rev-vdW-DF2 gives CH3 adsorbed on Ru(0001) precovered with 5.9 Cl per nm² (1.02 nm² cell) a d_min(C–Ru), adsorbate C to surface Ru of 2.14 Å and an intra-adsorbate C–H bond length of 1.10 Å.